First-principles data

Ge8Si7C (space group #160)
functional: PET-OMat-S (machine-learned potential)
shear modulus (Hill average): 52.05 GPa
Young's modulus (Hill average): 126.8 GPa
elastic constant C11: 146.6 GPa
elastic constant C12: 41.83 GPa
elastic constant C13: 32.28 GPa
elastic constant C33: 169.2 GPa

Ir7Cd (space group #225)
functional: DFT-HSE06
shear modulus (Hill average): 190.8 GPa
Young's modulus (Hill average): 481.6 GPa
elastic constant C11: 531.6 GPa
elastic constant C12: 240.5 GPa
elastic constant C44: 228.7 GPa
Poisson's ratio (Hill average): 0.262

Ni4AuAl3 (space group #123)
functional: PET-OMat-S (machine-learned potential)
shear modulus (Hill average): 58.29 GPa
Young's modulus (Hill average): 156.2 GPa
elastic constant C11: 244.3 GPa
elastic constant C12: 95.47 GPa
elastic constant C13: 148.9 GPa
elastic constant C33: 187.5 GPa

SrLa2HfO6 (space group R-3)
functional: MACE-MPA-0+D3(BJ) (machine-learned potential)
shear modulus (Hill average): 52.13 GPa
Young's modulus (Hill average): 131.9 GPa
elastic constant C11: 208.4 GPa
elastic constant C12: 90.67 GPa
elastic constant C13: 36.61 GPa
elastic constant C33: 135.8 GPa

GaAl3P3As (space group R3m), on the lattice of GaAl3P3Sb
functional: GFN1-xTB (tight binding)
shear modulus (Hill average): 31.63 GPa
Young's modulus (Hill average): 79.89 GPa
elastic constant C11: 102.0 GPa
elastic constant C12: 34.64 GPa
elastic constant C13: 29.92 GPa
elastic constant C33: 112.2 GPa

vanadium monoselenide (space group #63)
functional: DFT-PBEsol
shear modulus (Hill average): 51.69 GPa
Young's modulus (Hill average): 131.2 GPa
largest spin moment on one atom: 2.079 μB
Poisson's ratio (Hill average): 0.269
longitudinal speed of sound in a polycrystal: 5.037 km/s
transverse speed of sound in a polycrystal: 2.831 km/s

Mg3Cd3Se4Te2 (space group #156)
functional: PET-OMAD-S+D3(BJ) (machine-learned potential)
shear modulus (Hill average): 11.50 GPa
Young's modulus (Hill average): 31.92 GPa
elastic constant C11: 67.80 GPa
elastic constant C12: 40.47 GPa
elastic constant C13: 35.41 GPa
elastic constant C33: 70.78 GPa

Sr2Ca3Ir2 (space group #12)
functional: PET-OMat-S (machine-learned potential)
shear modulus (Hill average): 17.79 GPa
Young's modulus (Hill average): 45.17 GPa
Poisson's ratio (Hill average): 0.269
longitudinal speed of sound in a polycrystal: 3.222 km/s
transverse speed of sound in a polycrystal: 1.810 km/s
elastic Debye temperature: 193.6 K

MgSn2PbTe4 (space group #10), with the lattice vectors of MgSn2CdTe4
functional: PET-MAD-S 1.6 (machine-learned potential)
shear modulus (Hill average): 25.43 GPa
Young's modulus (Hill average): 65.44 GPa
Poisson's ratio (Hill average): 0.287
longitudinal speed of sound in a polycrystal: 3.537 km/s
transverse speed of sound in a polycrystal: 1.934 km/s
elastic Debye temperature: 206.9 K

TiPtS2Se2 (space group P-3m1), on the lattice of TiSnS2Se2
functional: rVV10
shear modulus (Hill average): 13.80 GPa
Young's modulus (Hill average): 33.41 GPa
elastic constant C11: 98.79 GPa
elastic constant C12: 25.56 GPa
elastic constant C13: 5.81 GPa
elastic constant C33: 7.48 GPa

CaScAgTe3 (space group #63)
functional: DFT-PBEsol
shear modulus (Hill average): 12.86 GPa
Young's modulus (Hill average): 35.32 GPa
Poisson's ratio (Hill average): 0.373
longitudinal speed of sound in a polycrystal: 3.247 km/s
transverse speed of sound in a polycrystal: 1.463 km/s

MoCu3Te4 (space group #215)
functional: PET-OMat-S (machine-learned potential)
shear modulus (Hill average): 18.11 GPa
Young's modulus (Hill average): 44.41 GPa
elastic constant C11: 49.01 GPa
elastic constant C12: 16.02 GPa
elastic constant C44: 19.27 GPa
Poisson's ratio (Hill average): 0.226

AgCo3Al4 (space group P4/mmm)
functional: MACE-MPA-0 (machine-learned potential)
shear modulus (Hill average): 70.02 GPa
Young's modulus (Hill average): 182.8 GPa
elastic constant C11: 264.5 GPa
elastic constant C12: 105.4 GPa
elastic constant C13: 126.9 GPa
elastic constant C33: 177.7 GPa

Sr2MgCd3 (space group Cm)
functional: PET-OMat-S (machine-learned potential)
shear modulus (Hill average): 10.94 GPa
Young's modulus (Hill average): 28.92 GPa
Poisson's ratio (Hill average): 0.322
longitudinal speed of sound in a polycrystal: 2.921 km/s
transverse speed of sound in a polycrystal: 1.497 km/s
elastic Debye temperature: 159.9 K

Ca2ZnWO6 (space group R3)
functional: MACE-MPA-0 (machine-learned potential)
shear modulus (Hill average): 45.00 GPa
Young's modulus (Hill average): 118.5 GPa
elastic constant C11: 224.2 GPa
elastic constant C12: 116.0 GPa
elastic constant C13: 62.76 GPa
elastic constant C33: 116.3 GPa

CrFePt6 (space group #123)
functional: PET-OMat-S (machine-learned potential)
shear modulus (Hill average): 82.55 GPa
Young's modulus (Hill average): 214.1 GPa
elastic constant C11: 251.4 GPa
elastic constant C12: 138.7 GPa
elastic constant C13: 138.7 GPa
elastic constant C33: 244.7 GPa